DFT results

[r2SCAN meta-GGA] La₃NiGe₃ (space group C2/m, No. 12): elastic constant (C11) = 102 GPa, elastic constant (C12) = 52.8 GPa, elastic constant (C13) = 33.8 GPa, elastic constant (C22) = 119 GPa, elastic constant (C23) = 46.6 GPa, elastic constant (C33) = 133 GPa